DFT results

Formula  System  Functional  Remark  Result
sandwich of non-crystalline HfO2 between TiN(001) slabs (oxygen content raised by 5.2 atoms per nm²)  N on O's site (2.1 Å into the amorphous HfO2 from the electrode's outer plane; nearest its centre are N at 0.0 Å, Ti at 1.7 Å and Hf at 2.1 Å) in a stack  PBEsol on r2SCAN geometries  atoms' shifts narrowly missed their lab check; one small model of the interface; the stack has a lower, rebuilt form  initial-state O 1s binding-energy shift caused by the defect (one atom 3.0 Å from the defect's centre, the lower in value of 2 sorts there) -0.18 eV; initial-state O 1s binding-energy shift caused by the defect (one atom 3.0 Å from the defect's centre, the higher in value of 2 sorts there) -0.01 eV; initial-state N 1s binding-energy shift caused by the defect (one atom 3.0 Å from the defect's centre) -0.13 eV; initial-state N 1s binding-energy shift caused by the defect (one atom 3.1 Å from the defect's centre) -0.08 eV; initial-state O 1s binding-energy shift caused by the defect (one atom 3.1 Å from the defect's centre, the lower in value of 2 sorts there) -0.11 eV; initial-state O 1s binding-energy shift caused by the defect (one atom 3.1 Å from the defect's centre, the higher in value of 2 sorts there) 0.04 eV
model 2 of the SiO2/Si(001) interface  interstitial H (charge -1; 3.8 Å into the amorphous SiO2 from the interface; nearest its centre are H at 0.0 Å, Si at 1.5 Å and O at 2.2 Å) in a stack  PBEsol on HSE06 geometries  atoms' shifts narrowly missed their lab check; one small model of the interface  initial-state O 1s binding-energy shift caused by the defect (one atom 3.6 Å from the defect's centre, the higher in value of 2 sorts there) -0.45 eV; initial-state Si 2p binding-energy shift caused by the defect (one atom 3.6 Å from the defect's centre) -0.48 eV; initial-state O 1s binding-energy shift caused by the defect (one atom 3.7 Å from the defect's centre) -0.87 eV; initial-state Si 2p binding-energy shift caused by the defect (one atom 3.9 Å from the defect's centre) -0.47 eV